Simulation summary

Compound  Symmetry  Case  Theory  Remark  Result
Pt(111) with 8.4 O per nm² on its terrace  -  etch step *PtO + *O → PtO2(g) (the Pt is an adatom, and takes O from the terrace), 1.07 nm² cell  r2SCAN+rVV10  not checked against measurements; the saddle may be that of another motion  E<sub>a</sub> 0.51 eV; E<sub>TS</sub> − E<sub>products</sub>(ads) 1.48 eV; max_(i<j) (E<sub>j</sub> − E<sub>i</sub>) along the reaction path, including desorption 1.99 eV
amorphous In-Ga-Zn-O (In:Ga:Zn = 4:2:3)  -  O atom (neighbours Ga at 1.82 Å (which has 4 O), In at 2.06 Å (5 O), Zn at 2.11 Å (5 O)), non-defective cell, melt-quench realization 6  HSE06 ΔSCF on r2SCAN geometries  not checked against measurements; a learned potential made the glass  oxygen 1s core-level binding energy minus its mean value in the film without defects -0.43 eV
V_O complex with 2 N replacing 2 neighboring O, near the a-Al<sub>2</sub>O<sub>3</sub>/a-InGaZnO<sub>4</sub> interface  -  z = 6.4 Å into amorphous InGaZnO<sub>4</sub>, with z = 0 at interface 1  HSE  one site in one model  net magnetic moment (spin only) in charge state +2 0.00 Bohr magnetons
amorphous In-Ga-Zn-O (In:Ga:Zn = 1:3:6)  -  Zn atom (bonded to 4 O; 3.54 Å from the defect) at an O vacancy (charge 0; the missing O was bonded to 2 Ga and 1 Zn; nearest metals Ga at 1.3 Å, Ga at 1.3 Å, Zn at 3.0 Å, Zn at 3.0 Å and Zn at 3.5 Å)  r²SCAN  such values missed their lab check; a learned potential made the glass; includes a lasting rearrangement of the glass  nuclear quadrupole coupling constant C_Q of ⁶⁷Zn 35.8 MHz; EFG asymmetry parameter η 0.43
W  Im-3m  Na migration by the vacancy mechanism, on W's site, paired with a vacancy of W  RPBE on r2SCAN geometries  the same calculation in r2SCAN missed its lab check on differences between solutes  intrinsic diffusion activation energy (equilibrium vacancies) 4.60 eV; E<sub>a</sub> for diffusion at constant c<sub>v</sub> 1.36 eV
gas-phase dissociative electron attachment e⁻ + InCpCl2 → InCl2 + Cp⁻  -  -  r2SCAN-D4//ωB97X-D3(BJ)  not checked against measurements  thermochemical threshold E<sub>th</sub>(0 K) 0.36 eV
layered hexagonal (held flat) AlN with Yb on 25% of the cation sites  -  stress-free, one quasi-random Al36Yb12N48 cell  r2SCAN+rVV10  -  mean Bader charge on Al atoms 2.50 e; mean Bader charge on Yb atoms 1.91 e; mean Bader charge on N atoms -2.35 e
SiO<sub>2</sub> (amorphous, dried, strained and exposed Si, free OH: 1.4/nm²)  -  surface Si atom (bonded to 3 O, and to Cl of the adsorbate; 1.5 Å below the adsorbate-free surface's top heavy atom) beside reacted SiCl4 (split into Cl3Si (on O) and Cl (on Si)), areal coverage of 0.69 per square nanometer  r2SCAN+rVV10  one small patch, and a learned potential made the glass; the surface is metastable, as it has a lower form; other products may be lower  smallest bonded Si–O distance 1.61 Å; distance from Si to its farthest bonded O neighbor 1.62 Å; surface–adsorbate Si–Cl bond length 2.03 Å
one H2O molecule on free-standing monolayer h-BN with a triangular nine-atom hole (six B and three N) whose 9 rim atoms each carry one H  -  -  r2SCAN+rVV10  r2SCAN+rVV10 missed its lab check on the few such cases measured; the top lies outside the opening, and another way may avoid it  barrier to pass through the sheet from its deepest physisorption well 0.211 eV; ΔE‡ (in-pore well → highest point of the path through) 0.211 eV
the aqueous cleavage of the Si-H bond of Si(SiH3)(PH2)(OH)-H (a cluster model of silicon with phosphorus) by F⁻  -  3 further explicit waters, etchant at 1 mol/L, associative path  PBE0-D3(BJ)/SMD//B3LYP-D4  this method missed its lab check  reactant-complex free energy at 25 °C, referenced to the free reactants 15.2 kJ mol⁻¹; G(TS1) − G(separated reactants) for Si–F formation at 25 °C 47.8 kJ mol⁻¹; free energy of intermediate 1 (adduct) at 25 °C with respect to the separated reactants 28.2 kJ mol⁻¹; ΔG of the second intermediate vs. separated reactants (bond broken, new group bound to the center, 25 °C) 78.7 kJ mol⁻¹; free energy of the third transition state (2 hydrogen transfers) relative to the isolated reactants at 25 °C 75.5 kJ mol⁻¹; Gibbs free energy of the product complex relative to the separated reactants at 25 °C -42.2 kJ mol⁻¹
the gas-phase dissociative ionization e⁻ + InMeCl2 → InMeCl⁺ + Cl + 2 e⁻  -  -  r2SCAN-D4//ωB97X-D3(BJ)  not checked against measurements  thermochemical threshold E<sub>th</sub>(0 K) 10.91 eV
silicon–chromium neutral-atom pair in isolation  -  lowest-energy state found, ratio of the interatomic potential to the unscreened nuclear repulsion  scalar-relativistic r2SCAN  not checked against measurements  screening function at an interatomic distance of 1 Å 0.0131; screening function at an interatomic distance of 1.1 Å 0.00899; screening function at an interatomic distance of 1.2 Å 0.00610; screening function at an interatomic distance of 1.3 Å 0.00411; screening function at an interatomic distance of 1.4 Å 0.00272; screening function at an interatomic distance of 1.5 Å 0.00171
gaseous Nb(SH)3⁺  -  cation of: tris(sulfanyl)niobium  ωB97M-V//ωB97X-D3(BJ)  -  multiplicity of the most stable spin state 2
structurally rearranged, initially clean (001) face of monoclinic HfO<sub>2</sub> with 0.9 oxygen atoms per square nanometer each replaced by 2 F  -  in-plane supercell area: 1.05 nm2  r2SCAN+rVV10  a rebuilt layer, which a real surface needn't reach; from a provisional projection  average ICOHP of the F-Hf bonds for added F coordinated to 2 Hf -3.80 eV; average covalent bond order ICOBI between F and Hf for newly added F bonded to 2 Hf 0.39
one Na atom on a suspended graphene membrane with a four-atom pore made by removing one C and the three atoms bonded to it  -  relaxed adsorption geometry  r2SCAN+rVV10  this method missed its lab check  absolute out-of-plane displacement from the sheet mid-plane 1.44 Å
orthorhombic YIrSn  Pnma  r²SCAN geometry, b < a < c setting  r²SCAN  -  (ρ₀λ)_a, constant mean free path 13.0 ×10⁻¹⁶ Ω m²; (ρ₀λ)_b, constant mean free path 16.0 ×10⁻¹⁶ Ω m²; ρ₀λ product along c (constant mean free path approximation) 30.5 ×10⁻¹⁶ Ω m²; resistivity-mean free path product ρλ in the constant-λ approximation (from the orientationally averaged conductivity) 17.4 ×10⁻¹⁶ Ω m²
unsupported 5-cation-layer ZrO<sub>2</sub> (111) slab cleaved from the monoclinic P21/c phase  -  under +1.5% biaxial strain, clean surfaces  r2SCAN+rVV10  not checked against measurements; the k-mesh can miss a band edge  E<sub>vac</sub> − E<sub>VBM</sub> averaged over both surfaces 7.04 eV; E<sub>ea</sub> averaged over the two sides 2.82 eV; calculated bandgap (counting any surface states) 4.21 eV
amorphous In-Ga-Zn oxide (In:Ga:Zn = 2:1:1)  -  Zn atom (bonded to 4 O; to 5 O without the defect; 2.10 Å from the defect) at an O vacancy (charge +2; the missing O was bonded to 1 In, 1 Ga and 1 Zn; nearest metals Ga at 2.1 Å, Zn at 2.1 Å, In at 2.3 Å, In at 3.7 Å and In at 3.8 Å)  LAK on r2SCAN geometries  such values missed their lab check; a learned potential made the glass; the sign means little, as η is near 1  nuclear quadrupole coupling constant C_Q of ⁶⁷Zn -17.4 MHz
gas-phase dissociative electron attachment e⁻ + ZrCl3(OPh) → ZrCl2(OPh)⁻ + Cl  -  -  ωB97M-V//ωB97X-D3(BJ)  not checked against measurements  thermochemical threshold E<sub>th</sub>(0 K) 3.73 eV
GaF<sub>3</sub> + HCOOH → Ga(HCOO)F<sub>2</sub> + HF (gas-phase protonolysis)  -  -  transition-state theory with Eckart tunneling on PBE0-D3(BJ)//ωB97X-D3(BJ)  the same calculation in ωB97M-V missed its lab check on rates; in ωB97M-V at 300 °C it's limited by collisions, so only an upper bound; overstated, as the saddle lies below the reactants  log10 rate constant (cm3 molecule-1 s-1, 100 °C, high-P limit) -9.4; log10 rate constant (cm3 molecule-1 s-1, 200 °C, high-P limit) -9.4; log10 rate constant (cm3 molecule-1 s-1, 300 °C, high-P limit) -9.5; log10 rate constant (cm3 molecule-1 s-1, 400 °C, high-P limit) -9.8
the reaction CH3N(C)CH2* → CH3N(C)CH* + H* on Co(0001)  -  -  rev-vdW-DF2  this method missed its lab check  E<sub>TS</sub> − E<sub>IS</sub>, with the adsorbed reactant as initial state 0.49 eV
interstitial O in amorphous In-Ga-Zn oxide (In:Ga:Zn = 3:2:1)  -  at a site where it rests at charge 0 as a peroxide ion, with O bonded to In at 2.15 Å, Zn at 2.17 Å, In at 2.55 Å, and O bonded to Ga at 1.88 Å, Zn at 2.19 Å  HSE  a learned potential made the glass; not checked against measurements, and a related check on crystals missed; a single hole may be bound too weakly; one site in one model  transition level ε(0/-) measured down from the CBM 0.45 eV; transition level ε(-/2-) measured down from the CBM 1.17 eV; transition level ε(0/-) measured from the VBM 1.96 eV; transition level ε(-/2-) measured from the VBM 1.24 eV
the product complex of the gas-phase silylation WOF4 + Si2H6 → WO(SiH3)F3 + SiH3F  -  singlet  ωB97X-D3(BJ)  -  W-F bond length (bond that breaks during the reaction) 2.51 Å; W-F Mayer bond order (bond broken by the reaction) 0.12; interatomic distance for the Si–Si bond that undergoes cleavage 4.81 Å; Mayer bond order of the breaking Si–Si bond 0.00; W-Si internuclear distance for the bond formed in going from reactants to products 2.58 Å; Mayer bond order of the new W–Si bond made by the reaction 0.93
β-Si<sub>3</sub>N<sub>4</sub>(0001) terminated with 6.0 NH<sub>2</sub>/nm² and 6.0 NH/nm²  -  etch step (*N)2(*NH)SiF + ClF3(g) → (*N)2SiF2 + *NH(ClF2) (ClF3 breaking the Si-N back bond (to *NH)), in-plane supercell area: 1.50 nm2  rev-vdW-DF2//r2SCAN+rVV10  not checked against measurements  energy of reaction, separated reactants to product 1.62 eV